Simulation summary

At the r2SCAN with a full core hole level, an O atom (neighbours Ga at 1.90 Å (which has 4 O), Ga at 1.91 Å (4 O), Zn at 1.95 Å (4 O), Zn at 2.27 Å (4 O); 1.59 Å from the defect) at an O vacancy (charge +2; the missing O was bonded to 1 In, 1 Ga and 2 Zn; nearest metals Zn at 2.1 Å, Zn at 2.3 Å, Ga at 2.3 Å, In at 2.6 Å and Ga at 2.9 Å) in amorphous indium gallium zinc oxide with an atomic ratio of In:Ga:Zn = 1:1:4 (remark: such values missed their lab check; a learned potential made the glass) shows a change in oxygen K-edge X-ray absorption onset energy from that of the same atom without the defect of 0.50 eV and an O K-edge absorption centroid shift relative to the same atom without the defect of -0.37 eV.

According to r2SCAN with a full core hole, an O atom (neighbours Ga at 1.94 Å (which has 5 O), Ga at 1.95 Å (5 O), Ga at 2.15 Å (5 O), In at 2.18 Å (5 O); 2.49 Å from the defect) at an O vacancy (charge 0; the missing O was bonded to 1 In and 2 Ga; nearest metals Ga at 1.5 Å, Ga at 1.5 Å, In at 2.3 Å, Ga at 2.7 Å and Ga at 3.5 Å) in amorphous indium gallium zinc oxide with an atomic ratio of In:Ga:Zn = 2:3:1 (remark: such values missed their lab check; a learned potential made the glass) has a change in oxygen K-edge X-ray absorption onset energy from that of the same atom without the defect of -0.44 eV and an O K-edge absorption centroid shift relative to the same atom without the defect of 0.28 eV.

According to LAK with a full core hole on r2SCAN geometries, an O atom (neighbours Ga at 1.84 Å (which has 4 O), Ga at 1.97 Å (5 O), Zn at 2.03 Å (5 O), In at 2.64 Å (5 O); 2.25 Å from the defect) at an O vacancy (charge +2; the missing O was bonded to 1 In and 2 Ga; nearest metals Ga at 2.0 Å, In at 2.6 Å, Zn at 2.8 Å, Ga at 2.8 Å and Ga at 3.2 Å) in low-density amorphous InGaZnO4 (5.24 g/cm³) (remark: such values missed their lab check; a learned potential made the glass; includes a lasting rearrangement of the glass) has a change in oxygen K-edge X-ray absorption onset energy from that of the same atom without the defect of -0.24 eV and an O K-edge absorption centroid shift relative to the same atom without the defect of -0.22 eV.

At the LAK with a full core hole on r2SCAN geometries level, an O atom (of a hydroxyl; neighbours Ga at 1.87 Å (which has 5 O), Ga at 1.98 Å (5 O); H at 0.964 Å; 0.96 Å from the defect) at interstitial H (charge +1; as a hydroxyl; nearest metals Ga at 2.5 Å, Ga at 2.5 Å, Ga at 2.8 Å, Ga at 2.8 Å and In at 3.0 Å) in amorphous In-Ga-Zn oxide (In:Ga:Zn = 1:4:1) (remark: such values missed their lab check; a learned potential made the glass) shows a change in oxygen K-edge X-ray absorption onset energy from that of the same atom without the defect of 1.81 eV and an O K-edge absorption centroid shift relative to the same atom without the defect of 0.78 eV.